Relaxed structures from a DFT study of interstitial Cr in HfZrO4 (P21)

They can include metastable forms and reference structures, such as a clean host or a free molecule. Learned potentials proposed many of the starting structures, and made any amorphous part.

A periodic cell (CrHf32O128Zr32, charge +2, atomic moments summing to 1.8 μB), relaxed in r2SCAN:
193
Lattice="10.1016 -10.1551 -0.0009 -10.1016 -10.1551 0.0009 -10.097 0 -10.5312" pbc="T T T"
Hf -9.118 -15.174 -10.385
Hf -13.95 -10.153 -10.356
Hf -8.915 -10.145 -10.352
Hf -3.863 -10.131 -10.354
Hf -8.925 -5.071 -10.352
Hf -13.981 -15.217 -10.34
Hf -19.084 -10.182 -10.347
Hf -13.827 -5.105 -10.316
O -7.799 -16.908 -9.874
Cr -6.473 -15.452 -9.891
O -12.951 -11.926 -9.82
O -7.88 -11.934 -9.816
O -2.837 -11.935 -9.822
O -12.928 -6.872 -9.787
O -7.906 -6.87 -9.821
O -2.839 -6.866 -9.814
O -7.898 -1.782 -9.815
O -5.257 -13.969 -9.42
O -10.326 -13.928 -9.294
O -15.306 -8.863 -9.347
O -10.298 -8.877 -9.333
O -5.241 -8.876 -9.327
O -0.185 -8.867 -9.312
O -10.293 -3.792 -9.322
O -5.25 -3.786 -9.314
O -10.255 -16.484 -9.123
O -15.33 -11.403 -9.128
O -10.263 -11.415 -9.123
O -5.225 -11.421 -9.146
O -0.172 -11.41 -9.121
O -10.286 -6.337 -9.114
O -5.223 -6.335 -9.095
O -5.135 -16.419 -8.844
O -7.859 -19.472 -8.712
O -7.857 -14.583 -8.677
O -13 -14.513 -8.589
O -2.875 -14.486 -8.592
O -12.973 -9.439 -8.613
O -7.945 -9.438 -8.608
O -2.882 -9.433 -8.611
O -7.949 -4.374 -8.591
Zr -8.894 -12.675 -8.056
Zr -3.851 -12.672 -8.061
Zr -8.914 -7.599 -8.056
Zr -3.867 -7.6 -8.05
Zr -8.907 -2.542 -8.051
Zr -8.917 -17.745 -8.033
Zr -13.979 -12.679 -8.045
Zr -13.945 -7.628 -7.984
Zr -11.311 -15.217 -7.703
Zr -16.333 -10.147 -7.729
Zr -11.273 -10.148 -7.73
Zr -6.235 -10.138 -7.745
Zr -1.183 -10.138 -7.728
Zr -11.26 -5.058 -7.704
Zr -6.235 -5.066 -7.715
Zr -6.212 -15.253 -7.44
O -12.253 -11.981 -7.185
O -7.191 -11.995 -7.182
O -2.171 -11.973 -7.178
O -12.265 -6.872 -7.153
O -7.202 -6.912 -7.184
O -2.151 -6.904 -7.179
O -7.211 -1.809 -7.184
O -7.24 -17.064 -7.102
O -9.908 -13.968 -6.678
O -14.991 -8.896 -6.662
O -9.924 -8.879 -6.666
O -4.861 -8.887 -6.69
O 0.212 -8.876 -6.682
O -9.913 -3.798 -6.653
O -4.863 -3.807 -6.657
O -4.811 -13.943 -6.595
O -14.952 -11.421 -6.466
O -9.886 -11.428 -6.476
O -4.85 -11.414 -6.488
O 0.19 -11.415 -6.464
O -9.898 -6.335 -6.456
O -9.906 -16.496 -6.447
O -4.868 -6.347 -6.409
O -4.865 -16.539 -6.284
O -12.318 -9.387 -5.976
O -7.25 -9.412 -5.982
O -2.179 -9.407 -5.978
O 2.84 -9.433 -5.978
O -7.259 -4.318 -5.961
O -2.197 -4.335 -5.952
O -2.181 -14.496 -5.936
O -7.307 -14.404 -5.867
Hf -6.245 -17.811 -5.356
Hf -11.271 -12.685 -5.44
Hf -6.209 -12.66 -5.402
Hf -1.168 -12.694 -5.424
Hf -11.274 -7.603 -5.422
Hf -6.236 -7.638 -5.436
Hf -1.149 -7.618 -5.437
Hf -6.217 -2.536 -5.428
Hf -8.955 -15.228 -5.057
Hf -13.965 -10.165 -5.088
Hf -3.853 -10.176 -5.147
Hf 1.177 -10.166 -5.09
Hf -8.934 -10.15 -5.105
Hf -8.925 -5.067 -5.088
Hf -3.869 -5.078 -5.075
Hf -3.852 -15.226 -5.031
O -2.843 -11.965 -4.56
O 2.199 -11.957 -4.556
O -2.82 -6.887 -4.569
O -7.877 -6.845 -4.565
O -2.842 -1.793 -4.57
O -2.822 -17.014 -4.516
O -7.873 -11.909 -4.539
O 2.197 -6.856 -4.53
O -0.191 -13.952 -4.051
O -10.303 -8.882 -4.07
O -5.217 -8.916 -4.119
O -0.187 -8.886 -4.065
O -5.258 -3.831 -4.078
O -0.201 -3.796 -4.061
O -5.258 -13.958 -4.026
O 4.87 -8.897 -4.05
O -0.178 -16.49 -3.861
O -10.276 -11.42 -3.874
O -5.204 -11.432 -3.886
O -0.173 -11.424 -3.854
O 4.866 -11.433 -3.864
O -5.228 -16.506 -3.775
O -0.201 -6.349 -3.837
O -5.16 -6.372 -3.742
O -2.857 -9.466 -3.385
O -7.937 -9.43 -3.38
O 2.175 -9.422 -3.356
O -2.889 -19.606 -3.338
O -7.974 -14.542 -3.298
O -2.895 -14.507 -3.303
O 2.152 -14.524 -3.316
O -2.882 -4.354 -3.342
Zr -3.777 -7.707 -2.861
Zr -3.863 -17.759 -2.766
Zr -8.911 -12.691 -2.794
Zr -3.869 -12.678 -2.775
Zr 1.19 -12.681 -2.797
Zr -8.939 -7.615 -2.818
Zr 1.191 -7.598 -2.78
Zr -3.868 -2.536 -2.799
Zr -6.246 -10.193 -2.557
Zr -1.199 -15.227 -2.472
Zr -11.287 -10.153 -2.48
Zr -1.145 -10.157 -2.463
Zr 3.879 -10.123 -2.473
Zr -6.248 -5.101 -2.485
Zr -1.175 -5.043 -2.466
Zr -6.239 -15.209 -2.433
O -7.175 -12.037 -1.951
O -7.234 -6.985 -1.962
O -2.161 -17.054 -1.901
O -2.16 -11.964 -1.907
O 2.891 -11.948 -1.925
O 2.882 -6.9 -1.892
O -2.154 -1.827 -1.922
O -2.279 -6.807 -1.842
O -4.914 -8.838 -1.463
O -4.912 -3.791 -1.452
O -4.86 -13.942 -1.373
O 0.142 -13.943 -1.396
O -9.916 -8.886 -1.395
O 0.176 -8.875 -1.398
O 5.233 -8.866 -1.389
O 0.187 -3.798 -1.393
O -4.862 -16.485 -1.155
O 0.172 -16.499 -1.193
O -9.902 -11.424 -1.205
O -4.851 -11.385 -1.212
O 0.198 -11.413 -1.194
O 5.272 -11.384 -1.217
O 0.163 -6.339 -1.192
O -7.299 -9.566 -0.785
O -5.225 -6.185 -0.789
O -2.195 -14.484 -0.674
O 2.735 -14.406 -0.711
O -2.229 -9.367 -0.741
O 2.855 -9.414 -0.7
O 7.908 -9.41 -0.7
O -2.181 -4.289 -0.706
O 2.852 -4.325 -0.666
Hf -1.199 -17.784 -0.165
Hf -6.22 -12.675 -0.161
Hf -1.198 -12.663 -0.163
Hf 3.903 -12.585 -0.212
Hf -6.344 -7.898 -0.231
Hf -1.162 -7.61 -0.152
Hf 3.875 -7.604 -0.151
Hf -1.166 -2.519 -0.168

A periodic cell (CrHf32O128Zr32, atomic moments summing to 1.6 μB), relaxed in r2SCAN:
193
Lattice="10.1016 -10.1551 -0.0009 -10.1016 -10.1551 0.0009 -10.097 0 -10.5312" pbc="T T T"
Hf -13.99 -15.225 -10.353
Hf -9.118 -15.191 -10.371
Hf -13.969 -10.158 -10.36
Hf -19.031 -10.147 -10.359
Hf -8.924 -10.137 -10.354
Hf -13.924 -5.103 -10.376
Hf -8.93 -5.064 -10.353
Hf -3.868 -10.137 -10.35
Cr -6.588 -15.386 -9.965
O -7.872 -16.944 -9.872
O -12.965 -11.95 -9.819
O -7.885 -11.903 -9.801
O -2.845 -11.941 -9.826
O -12.912 -6.868 -9.818
O -7.897 -6.862 -9.825
O -2.862 -6.879 -9.833
O -7.902 -1.785 -9.823
O -5.288 -13.967 -9.367
O -10.368 -13.92 -9.296
O -15.328 -8.894 -9.326
O -10.29 -8.869 -9.328
O -5.241 -8.873 -9.325
O -0.184 -8.861 -9.332
O -10.302 -3.791 -9.328
O -5.255 -3.797 -9.321
O -10.319 -16.485 -9.136
O -5.199 -16.499 -9.107
O -15.336 -11.422 -9.119
O -10.277 -11.406 -9.121
O -5.224 -11.411 -9.128
O -0.18 -11.406 -9.122
O -10.275 -6.33 -9.122
O -5.238 -6.337 -9.12
O -7.93 -19.557 -8.62
O -13.022 -14.534 -8.589
O -7.956 -14.523 -8.637
O -2.898 -14.508 -8.612
O -12.984 -9.445 -8.604
O -7.938 -9.425 -8.603
O -2.882 -9.434 -8.607
O -7.949 -4.359 -8.601
Zr -8.923 -17.741 -8.07
Zr -8.906 -12.678 -8.058
Zr -3.862 -12.685 -8.061
Zr -13.963 -7.618 -8.052
Zr -8.915 -7.594 -8.058
Zr -3.872 -7.594 -8.059
Zr -8.92 -2.525 -8.057
Zr -13.978 -12.682 -8.047
Zr -11.312 -15.208 -7.705
Zr -16.337 -10.144 -7.731
Zr -11.277 -10.139 -7.728
Zr -6.235 -10.133 -7.727
Zr -1.179 -10.137 -7.73
Zr -11.286 -5.063 -7.728
Zr -6.239 -5.061 -7.727
Zr -6.219 -15.259 -7.54
O -12.26 -11.98 -7.183
O -7.205 -11.972 -7.173
O -2.169 -11.981 -7.184
O -12.259 -6.904 -7.181
O -7.204 -6.9 -7.185
O -2.155 -6.905 -7.183
O -7.214 -1.822 -7.181
O -7.214 -17.087 -7.15
O -9.926 -13.953 -6.662
O -14.973 -8.892 -6.665
O -9.919 -8.875 -6.666
O -4.865 -8.872 -6.669
O 0.195 -8.87 -6.677
O -9.922 -3.798 -6.667
O -4.875 -3.8 -6.658
O -4.822 -13.938 -6.607
O -9.902 -16.489 -6.469
O -14.958 -11.422 -6.458
O -9.903 -11.415 -6.46
O -4.853 -11.403 -6.467
O 0.186 -11.413 -6.456
O -9.907 -6.334 -6.466
O -4.85 -6.334 -6.466
O -4.83 -16.536 -6.4
O -2.19 -14.499 -5.952
O -12.304 -9.407 -5.96
O -7.248 -9.409 -5.963
O -2.192 -9.408 -5.967
O 2.855 -9.433 -5.954
O -7.255 -4.328 -5.963
O -2.209 -4.325 -5.956
O -7.292 -14.423 -5.907
Hf -6.229 -17.795 -5.401
Hf -11.276 -12.68 -5.433
Hf -6.217 -12.661 -5.413
Hf -1.173 -12.694 -5.425
Hf -11.273 -7.605 -5.433
Hf -6.221 -7.605 -5.432
Hf -1.164 -7.61 -5.437
Hf -6.225 -2.534 -5.422
Hf -8.948 -15.219 -5.079
Hf -3.871 -15.221 -5.069
Hf -13.973 -10.158 -5.092
Hf -3.868 -10.151 -5.099
Hf 1.177 -10.161 -5.086
Hf -8.927 -10.144 -5.096
Hf -8.925 -5.072 -5.091
Hf -3.894 -5.065 -5.084
O -2.851 -11.958 -4.562
O 2.197 -11.958 -4.551
O -7.91 -6.879 -4.576
O -2.839 -6.864 -4.572
O 2.207 -6.856 -4.556
O -2.851 -1.795 -4.558
O -2.834 -17.016 -4.541
O -7.895 -11.929 -4.545
O -0.197 -13.959 -4.064
O -10.3 -8.877 -4.066
O -5.238 -8.882 -4.074
O -0.189 -8.88 -4.069
O 4.869 -8.879 -4.059
O -5.247 -3.795 -4.056
O -0.207 -3.795 -4.059
O -5.263 -13.952 -4.04
O -0.185 -16.496 -3.865
O -10.286 -11.416 -3.863
O -5.228 -11.415 -3.861
O 4.869 -11.414 -3.855
O -5.236 -6.339 -3.879
O -0.18 -6.338 -3.868
O -5.233 -16.494 -3.838
O -0.171 -11.428 -3.841
O -2.875 -9.459 -3.354
O 2.17 -9.417 -3.353
O -2.893 -19.599 -3.339
O -7.969 -14.529 -3.315
O -2.909 -14.512 -3.33
O 2.158 -14.535 -3.343
O -7.949 -9.447 -3.349
O -2.9 -4.375 -3.331
Zr -3.87 -17.755 -2.789
Zr -8.921 -12.68 -2.79
Zr -3.882 -12.675 -2.785
Zr 1.2 -12.703 -2.778
Zr -8.922 -7.613 -2.807
Zr -3.842 -7.611 -2.823
Zr 1.186 -7.594 -2.797
Zr -3.876 -2.536 -2.793
Zr -6.244 -15.215 -2.455
Zr -1.211 -15.23 -2.486
Zr -6.246 -10.154 -2.474
Zr -11.287 -10.147 -2.471
Zr -1.173 -10.143 -2.464
Zr 3.875 -10.109 -2.471
Zr -1.18 -5.068 -2.469
Zr -6.237 -5.114 -2.426
O -7.183 -6.952 -1.966
O -2.17 -17.062 -1.914
O -7.207 -11.997 -1.921
O -2.176 -11.966 -1.914
O 2.886 -11.904 -1.927
O -2.11 -6.928 -1.941
O 2.896 -6.91 -1.917
O -2.159 -1.829 -1.923
O -4.876 -13.954 -1.391
O 0.094 -13.945 -1.417
O -9.927 -8.881 -1.405
O -4.857 -8.917 -1.425
O 0.194 -8.88 -1.403
O 5.239 -8.864 -1.391
O -4.914 -3.794 -1.393
O 0.179 -3.797 -1.397
O -4.707 -6.406 -1.269
O -4.862 -16.487 -1.189
O 0.174 -16.503 -1.219
O -9.907 -11.415 -1.196
O -4.861 -11.427 -1.191
O 0.195 -11.419 -1.185
O 5.263 -11.391 -1.209
O 0.211 -6.332 -1.197
O 2.65 -14.285 -0.783
O -2.223 -14.489 -0.69
O -7.269 -9.438 -0.72
O -2.194 -9.414 -0.694
O 2.856 -9.4 -0.692
O 7.902 -9.414 -0.697
O -2.197 -4.316 -0.716
O 2.847 -4.332 -0.686
Hf -1.197 -17.779 -0.173
Hf -6.231 -12.688 -0.159
Hf -1.204 -12.663 -0.172
Hf 3.872 -12.59 -0.196
Hf -6.174 -7.67 -0.226
Hf -1.157 -7.611 -0.174
Hf 3.875 -7.602 -0.158
Hf -1.173 -2.524 -0.17

A periodic cell (CrHf32O128Zr32, charge +1, atomic moments summing to 0.9 μB), relaxed in r2SCAN with forces of up to 0.10 eV/Å left:
193
Lattice="10.1016 -10.1551 -0.0009 -10.1016 -10.1551 0.0009 -10.097 0 -10.5312" pbc="T T T"
Hf -9.089 -15.194 -10.372
Hf -13.986 -15.222 -10.34
Hf -19.06 -10.163 -10.344
Hf -13.962 -10.157 -10.35
Hf -8.922 -10.14 -10.347
Hf -3.868 -10.133 -10.346
Hf -13.864 -5.088 -10.306
Hf -8.928 -5.069 -10.346
Cr -6.472 -15.475 -9.995
O -7.861 -16.951 -9.853
O -12.956 -11.941 -9.815
O -7.884 -11.922 -9.813
O -2.843 -11.934 -9.818
O -12.92 -6.865 -9.784
O -7.907 -6.869 -9.817
O -2.853 -6.873 -9.814
O -7.905 -1.792 -9.816
O -5.252 -13.974 -9.388
O -10.325 -13.932 -9.294
O -15.321 -8.888 -9.32
O -10.3 -8.875 -9.322
O -5.247 -8.877 -9.319
O -0.191 -8.865 -9.314
O -10.294 -3.792 -9.32
O -5.251 -3.794 -9.311
O -10.29 -16.484 -9.12
O -15.335 -11.416 -9.118
O -10.268 -11.416 -9.115
O -5.229 -11.419 -9.129
O -0.18 -11.408 -9.114
O -10.281 -6.335 -9.109
O -5.231 -6.337 -9.098
O -5.146 -16.469 -8.922
O -7.857 -14.551 -8.707
O -7.913 -19.544 -8.636
O -13.006 -14.521 -8.585
O -2.864 -14.48 -8.578
O -12.981 -9.449 -8.602
O -7.946 -9.438 -8.598
O -2.888 -9.435 -8.598
O -7.95 -4.37 -8.589
Zr -8.893 -12.683 -8.063
Zr -3.857 -12.674 -8.052
Zr -8.916 -2.531 -8.051
Zr -8.925 -17.748 -8.042
Zr -13.979 -12.68 -8.04
Zr -13.945 -7.63 -7.993
Zr -8.914 -7.6 -8.049
Zr -3.872 -7.601 -8.047
Zr -11.307 -15.216 -7.703
Zr -16.336 -10.149 -7.718
Zr -11.275 -10.147 -7.721
Zr -6.237 -10.136 -7.729
Zr -1.184 -10.136 -7.722
Zr -11.266 -5.058 -7.702
Zr -6.239 -5.064 -7.715
Zr -6.209 -15.262 -7.521
O -12.255 -11.985 -7.179
O -7.199 -11.986 -7.177
O -2.172 -11.971 -7.169
O -12.257 -6.882 -7.152
O -7.203 -6.91 -7.177
O -2.16 -6.903 -7.172
O -7.211 -1.824 -7.178
O -7.231 -17.077 -7.122
O -9.909 -13.964 -6.672
O -9.922 -8.879 -6.658
O -4.867 -8.881 -6.67
O 0.195 -8.874 -6.665
O -9.915 -3.795 -6.65
O -4.866 -3.807 -6.652
O -4.82 -13.945 -6.606
O -14.985 -8.894 -6.646
O -9.906 -16.493 -6.45
O -14.955 -11.421 -6.454
O -9.895 -11.424 -6.464
O -4.855 -11.411 -6.468
O 0.188 -11.413 -6.454
O -9.899 -6.338 -6.452
O -4.865 -6.343 -6.423
O -4.857 -16.534 -6.323
O -12.313 -9.398 -5.963
O -7.253 -9.409 -5.965
O -2.192 -9.407 -5.961
O 2.846 -9.433 -5.953
O -7.257 -4.325 -5.956
O -2.185 -14.495 -5.93
O -7.296 -14.428 -5.9
O -2.2 -4.334 -5.947
Hf -6.241 -17.798 -5.369
Hf -11.274 -12.683 -5.431
Hf -6.217 -12.671 -5.407
Hf -1.174 -12.691 -5.418
Hf -11.275 -7.605 -5.417
Hf -6.232 -7.623 -5.424
Hf -1.161 -7.612 -5.43
Hf -6.223 -2.532 -5.424
Hf -8.948 -15.224 -5.064
Hf -13.972 -10.159 -5.082
Hf -3.871 -10.161 -5.115
Hf 1.174 -10.158 -5.081
Hf -8.934 -10.149 -5.094
Hf -8.932 -5.067 -5.087
Hf -3.875 -5.076 -5.074
Hf -3.863 -15.224 -5.043
O 2.195 -11.955 -4.552
O -7.89 -6.854 -4.56
O -2.835 -6.883 -4.556
O -2.846 -1.794 -4.563
O -2.831 -17.018 -4.521
O -2.848 -11.952 -4.55
O -7.89 -11.928 -4.543
O 2.193 -6.86 -4.535
O -10.304 -8.881 -4.062
O -5.236 -8.898 -4.085
O -0.196 -8.88 -4.054
O -5.259 -3.819 -4.069
O -0.204 -3.796 -4.057
O -5.26 -13.955 -4.032
O -0.199 -13.951 -4.05
O 4.862 -8.889 -4.043
O -0.181 -16.49 -3.855
O -10.284 -11.418 -3.863
O -5.222 -11.424 -3.866
O 4.865 -11.424 -3.853
O -5.234 -16.501 -3.796
O -0.18 -11.419 -3.844
O -5.187 -6.36 -3.779
O -0.2 -6.344 -3.839
O -7.947 -9.444 -3.356
O -2.876 -9.443 -3.358
O -2.895 -19.604 -3.331
O -7.967 -14.534 -3.307
O -2.902 -14.508 -3.306
O 2.149 -14.513 -3.338
O 2.16 -9.425 -3.34
O -2.893 -4.359 -3.333
Zr -3.869 -17.757 -2.769
Zr -8.917 -12.685 -2.789
Zr -3.878 -12.678 -2.775
Zr 1.183 -12.679 -2.785
Zr -3.818 -7.665 -2.824
Zr -8.934 -7.613 -2.802
Zr 1.185 -7.594 -2.779
Zr -3.869 -2.527 -2.791
Zr -1.203 -15.225 -2.467
Zr -6.248 -10.172 -2.505
Zr -11.288 -10.147 -2.467
Zr -1.166 -10.149 -2.453
Zr 3.871 -10.117 -2.464
Zr -6.248 -5.082 -2.483
Zr -1.181 -5.046 -2.459
Zr -6.242 -15.212 -2.437
O -7.23 -6.951 -1.952
O -2.167 -17.056 -1.9
O -7.191 -12.018 -1.931
O -2.169 -11.966 -1.903
O 2.884 -11.933 -1.92
O 2.883 -6.901 -1.896
O -2.241 -6.839 -1.859
O -2.159 -1.822 -1.915
O -4.869 -13.946 -1.376
O 0.13 -13.942 -1.4
O -9.927 -8.881 -1.392
O -4.888 -8.862 -1.432
O 0.173 -8.873 -1.393
O 5.23 -8.865 -1.382
O -4.918 -3.773 -1.437
O 0.183 -3.796 -1.39
O -4.865 -16.487 -1.164
O 0.171 -16.5 -1.198
O -9.905 -11.417 -1.196
O -4.859 -11.403 -1.194
O 0.192 -11.411 -1.185
O 5.259 -11.384 -1.203
O 0.169 -6.336 -1.187
O -5.094 -6.224 -0.922
O 2.712 -14.366 -0.771
O -2.207 -14.485 -0.674
O -7.29 -9.511 -0.745
O -2.218 -9.386 -0.71
O 2.849 -9.404 -0.69
O 7.901 -9.408 -0.692
O -2.192 -4.287 -0.706
O 2.848 -4.33 -0.67
Hf -1.197 -17.777 -0.16
Hf -6.227 -12.684 -0.153
Hf -1.196 -12.67 -0.16
Hf 3.891 -12.604 -0.199
Hf -6.274 -7.787 -0.198
Hf -1.169 -2.515 -0.159
Hf -1.169 -7.609 -0.148
Hf 3.872 -7.602 -0.147

A periodic cell (CrHf32O128Zr32, charge +3, atomic moments summing to 2.7 μB), relaxed in r2SCAN:
193
Lattice="10.1016 -10.1551 -0.0009 -10.1016 -10.1551 0.0009 -10.097 0 -10.5312" pbc="T T T"
Hf -9.151 -15.189 -10.407
Hf -19.094 -10.186 -10.354
Hf -13.948 -10.149 -10.364
Hf -8.917 -10.149 -10.358
Hf -3.866 -10.13 -10.36
Hf -8.928 -5.073 -10.36
Hf -13.981 -15.217 -10.344
Hf -13.794 -5.108 -10.339
O -7.793 -16.866 -9.904
Cr -6.457 -15.439 -9.933
O -7.883 -11.951 -9.82
O -12.94 -11.907 -9.82
O -2.837 -11.932 -9.821
O -12.959 -6.87 -9.784
O -7.913 -6.87 -9.823
O -2.839 -6.865 -9.816
O -7.895 -1.768 -9.815
O -5.253 -13.985 -9.473
O -15.292 -8.852 -9.358
O -10.293 -13.927 -9.291
O -10.303 -8.881 -9.345
O -5.245 -8.883 -9.332
O -0.183 -8.868 -9.315
O -10.298 -3.794 -9.331
O -5.249 -3.785 -9.32
O -5.229 -11.435 -9.155
O -10.249 -16.483 -9.126
O -15.329 -11.396 -9.135
O -10.261 -11.414 -9.124
O -0.17 -11.409 -9.127
O -10.303 -6.343 -9.119
O -5.223 -6.336 -9.095
O -7.817 -19.408 -8.77
O -5.201 -16.39 -8.812
O -7.775 -14.625 -8.684
O -12.988 -14.5 -8.601
O -2.882 -14.486 -8.611
O -12.974 -9.421 -8.619
O -7.947 -9.444 -8.617
O -2.882 -9.429 -8.622
O -7.953 -4.371 -8.6
Zr -13.981 -12.677 -8.051
Zr -8.9 -12.656 -8.05
Zr -3.843 -12.672 -8.074
Zr -8.918 -7.603 -8.063
Zr -3.871 -7.602 -8.054
Zr -8.908 -2.547 -8.056
Zr -8.928 -17.743 -8.033
Zr -13.959 -7.626 -7.988
Zr -6.237 -10.143 -7.754
Zr -11.314 -15.215 -7.701
Zr -16.334 -10.147 -7.737
Zr -11.281 -10.144 -7.74
Zr -1.187 -10.138 -7.739
Zr -11.263 -5.059 -7.708
Zr -6.238 -5.068 -7.721
Zr -6.23 -15.256 -7.329
O -12.254 -11.974 -7.187
O -7.191 -12.002 -7.179
O -2.18 -11.969 -7.185
O -12.288 -6.859 -7.153
O -7.21 -6.911 -7.189
O -2.158 -6.895 -7.182
O -7.219 -1.793 -7.19
O -7.263 -17.052 -7.077
O -9.891 -13.972 -6.681
O -15.003 -8.889 -6.669
O -9.932 -8.881 -6.676
O -4.865 -8.894 -6.701
O 0.214 -8.879 -6.697
O -9.921 -3.8 -6.662
O -4.864 -3.807 -6.671
O -4.823 -13.947 -6.598
O -14.954 -11.418 -6.475
O -9.882 -11.43 -6.487
O -4.849 -11.419 -6.497
O 0.181 -11.416 -6.467
O -9.908 -6.337 -6.464
O -9.916 -16.499 -6.444
O -4.875 -6.351 -6.409
O -4.897 -16.53 -6.268
O -12.329 -9.377 -5.988
O -7.255 -9.412 -5.998
O -2.181 -9.403 -5.992
O 2.828 -9.432 -5.994
O -7.271 -4.304 -5.975
O -2.195 -4.328 -5.961
O -2.19 -14.489 -5.948
O -7.312 -14.405 -5.851
Hf -11.272 -12.68 -5.446
Hf -1.172 -12.697 -5.428
Hf -6.199 -12.638 -5.391
Hf -11.28 -7.605 -5.428
Hf -6.241 -7.644 -5.445
Hf -1.155 -7.624 -5.441
Hf -6.217 -2.536 -5.438
Hf -6.265 -17.835 -5.338
Hf -3.85 -10.177 -5.16
Hf -13.962 -10.169 -5.091
Hf 1.171 -10.171 -5.096
Hf -8.938 -10.149 -5.114
Hf -8.927 -5.068 -5.1
Hf -3.867 -5.081 -5.085
Hf -8.984 -15.238 -5.042
Hf -3.837 -15.228 -5.017
O -2.842 -11.962 -4.564
O 2.201 -11.951 -4.558
O -2.814 -6.886 -4.568
O -7.866 -6.828 -4.567
O -2.837 -1.783 -4.576
O -2.822 -17.003 -4.515
O -7.867 -11.9 -4.542
O 2.187 -6.854 -4.523
O -0.193 -13.954 -4.059
O -10.305 -8.884 -4.082
O -5.217 -8.922 -4.131
O -0.186 -8.89 -4.072
O 4.871 -8.908 -4.05
O -5.259 -3.842 -4.102
O -0.211 -3.796 -4.063
O -5.258 -13.958 -4.031
O -0.175 -16.492 -3.868
O -10.272 -11.422 -3.884
O -5.201 -11.43 -3.896
O -0.174 -11.425 -3.859
O 4.864 -11.443 -3.87
O -5.232 -16.514 -3.77
O -0.208 -6.351 -3.834
O -5.147 -6.38 -3.738
O -2.852 -9.467 -3.401
O -7.939 -9.425 -3.396
O 2.185 -9.409 -3.371
O -2.881 -4.345 -3.358
O -2.888 -19.6 -3.345
O -7.981 -14.545 -3.303
O -2.893 -14.5 -3.302
O 2.152 -14.516 -3.324
Zr -3.77 -7.722 -2.869
Zr -3.869 -17.764 -2.762
Zr -8.905 -12.694 -2.797
Zr -3.871 -12.674 -2.775
Zr 1.186 -12.681 -2.809
Zr -8.939 -7.62 -2.827
Zr 1.19 -7.6 -2.778
Zr -3.869 -2.54 -2.807
Zr -6.249 -10.19 -2.574
Zr -1.2 -15.234 -2.481
Zr -11.289 -10.157 -2.495
Zr -1.144 -10.162 -2.468
Zr 3.876 -10.129 -2.479
Zr -6.253 -5.114 -2.525
Zr -1.182 -5.037 -2.472
Zr -6.241 -15.208 -2.433
O -7.168 -12.044 -1.963
O -7.236 -6.996 -1.97
O -2.164 -17.054 -1.906
O -2.163 -11.959 -1.903
O 2.883 -11.952 -1.925
O 2.87 -6.891 -1.885
O -2.157 -1.821 -1.927
O -2.327 -6.763 -1.817
O -4.938 -8.818 -1.47
O -4.935 -3.792 -1.489
O -4.854 -13.941 -1.374
O 0.148 -13.95 -1.403
O -9.922 -8.889 -1.405
O 0.165 -8.876 -1.4
O 5.226 -8.871 -1.392
O 0.182 -3.798 -1.398
O -4.869 -16.487 -1.152
O 0.161 -16.506 -1.198
O -9.898 -11.424 -1.215
O -4.851 -11.377 -1.219
O 0.193 -11.416 -1.199
O 5.273 -11.388 -1.223
O 0.142 -6.342 -1.194
O -7.314 -9.586 -0.812
O -2.252 -9.34 -0.766
O -2.185 -14.485 -0.672
O 2.734 -14.44 -0.712
O 2.85 -9.419 -0.709
O 7.901 -9.41 -0.71
O -5.284 -6.158 -0.748
O -2.185 -4.262 -0.721
O 2.847 -4.318 -0.67
Hf -1.213 -17.796 -0.174
Hf -6.222 -12.671 -0.167
Hf -1.2 -12.666 -0.165
Hf 3.905 -12.575 -0.225
Hf -6.383 -7.94 -0.218
Hf -1.171 -7.611 -0.154
Hf 3.868 -7.607 -0.152
Hf -1.161 -2.51 -0.175
